First-principles data

| Crystal | Space group | Case | Theory | Result | experiment |
|---|---|---|---|---|---|
| Ag | Pmmm | without spin polarization | r²SCAN+rVV10 | mass density 9.31 g/cc; crystal binding energy relative to isolated atoms 3.06 eV per atom; D(EF) 0.244 per eV per atom | Ag (Fm-3m): density 10.5 g/cm³ (pure), cohesive energy 284.9 kJ/mol (heat of sublimation) |
| Al1 Cu2 Ni1 S4 | P-42m | - | r2SCAN meta-GGA | mass density 3.97 g/cc; signed distance to the hull of all other phases (positive above) 30 meV/atom; crystal binding energy relative to isolated atoms 4.14 eV per atom; D(EF) 0.49 per eV per atom | - |
| H1 S2 Ta1 | P-62c | - | r²SCAN+rVV10 | mass density 6.48 g/cc; signed distance to the hull of all other phases (positive above) 9 meV/atom; crystal binding energy relative to isolated atoms 5.21 eV per atom | - |
| Ba4 O16 Ta3 Ti2 Tl1 | P4/mmm | - | r²SCAN+rVV10 | mass density 7.39 g/cc; signed distance to the hull of all other phases (positive above) 23 meV/atom; crystal binding energy relative to isolated atoms 6.75 eV per atom | - |
| K2Pd3HfSe6 | R-3m | - | r2SCAN meta-GGA | mass density 5.64 g/cc; signed distance to the hull of all other phases (positive above) 25 meV/atom; crystal binding energy relative to isolated atoms 3.93 eV per atom | - |
| La1 Ni1 O2 | P4/mmm | - | r2SCAN meta-GGA | mass density 7.26 g/cc; signed distance to the hull of all other phases (positive above) 145 meV/atom; crystal binding energy relative to isolated atoms 6.02 eV per atom; D(EF) 0.10 per eV per atom | - |
| KV6Si8O24 | C2/m | - | r2SCAN meta-GGA | mass density 3.42 g/cc; crystal binding energy relative to isolated atoms 6.25 eV per atom; D(EF) 0.273 per eV per atom | - |
| Mg1 Rh2 Zr1 | P63/mmc | - | r2SCAN meta-GGA | mass density 7.81 g/cc; signed distance to the hull of all other phases (positive above) 254 meV/atom; crystal binding energy relative to isolated atoms 5.17 eV per atom; D(EF) 0.60 per eV per atom | - |
| B6 Ga1 Ge2 N1 Ni20 | I4mm | without spin polarization | r2SCAN meta-GGA | mass density 8.36 g/cc; crystal binding energy relative to isolated atoms 5.06 eV per atom; D(EF) 0.587 per eV per atom | - |
| Pd8 Ti1 | I4/mmm | - | r2SCAN meta-GGA | mass density 11.19 g/cc; signed distance to the hull of all other phases (positive above) -18 meV/atom; crystal binding energy relative to isolated atoms 4.52 eV per atom; D(EF) 0.90 per eV per atom | - |
| rock-salt TiN | Fm-3m | - | r2SCAN meta-GGA | mass density 5.42 g/cc; signed distance to the hull of all other phases (positive above) -66 meV/atom; crystal binding energy relative to isolated atoms 6.67 eV per atom; D(EF) 0.41 per eV per atom | density 5.4 g/cm³ (face-centred cubic, 298 K), cohesive energy 6.63 eV per atom (cubic, atomization energy from thermochemical data at 298 K) |
| Mg1 O10 V4 | P-1 | - | r²SCAN+U | mass density 3.54 g/cc; signed distance to the hull of all other phases (positive above) 20 meV/atom | - |
| MgZn3Te4 | P-43m | - | r²SCAN+rVV10 | mass density 5.16 g/cc; signed distance to the hull of all other phases (positive above) 17 meV/atom; crystal binding energy relative to isolated atoms 2.75 eV per atom | - |
| Ru1 Se1 Te1 | P213 | - | r²SCAN+rVV10 | mass density 8.61 g/cc; signed distance to the hull of all other phases (positive above) 12 meV/atom; crystal binding energy relative to isolated atoms 4.44 eV per atom | - |
| Br12 Pr7 S1 | R-3 | - | r²SCAN+rVV10 | mass density 5.10 g/cc; signed distance to the hull of all other phases (positive above) 2 meV/atom; D(EF) 0.09 per eV per atom | - |
| NbSbO4 | Cc | - | r2SCAN meta-GGA | mass density 5.62 g/cc; signed distance to the hull of all other phases (positive above) 6 meV/atom; crystal binding energy relative to isolated atoms 5.66 eV per atom | NbSbO4 (stibiocolumbite, Pna21): density 5.68 g/cm³ |